First-principles data

SiS (Pnma), no spin by r²SCAN+rVV10 -> V/N 19 A^3/atom
hexagonal HO13P3Yb5 (P6_3, #173) by r²SCAN -> V/N 12 A^3/atom
orthorhombic Mo17PtS36 (Amm2, #38) by HSE06+D3 -> V/N 17 A^3/atom
orthorhombic As2O7Pb2 (Imma, #74) by r²SCAN -> V/N 12 A^3/atom
Sc2GaHfSe6 (C2/m) by r²SCAN+rVV10 -> V/N 26 A^3/atom
monoclinic CuO3Pa (C2/m, #12) by r²SCAN -> V/N 17 A^3/atom
orthorhombic As3Ba2Ta (Pnma, #62) by r²SCAN+rVV10 -> V/N 31 A^3/atom
rhombohedral InO2Rb (R-3m, #166) by HSE -> V/N 15 A^3/atom